Calculated properties

Within r2SCAN on r2SCAN+rVV10 geometries, a surface N atom (bonded to H and Si, and to C of the adsorbate; 0.3 Å below the adsorbate-free surface's top heavy atom) beside reacted RuCpEt(CO)2 (inserted into a surface Si-N bond) on a-Si3N4 with 4.3 NH2/nm² and 4.3 NH/nm² (θ = 0.86 nm⁻²) (remark: one small patch, and a learned potential made the glass; the surface is metastable, as it has a lower form; other products may be lower) is found to have a ground-state partial charge on N from Bader analysis of -1.59 e and a Q_Bader of N (final state, incl. core-hole charge) of -1.42 e.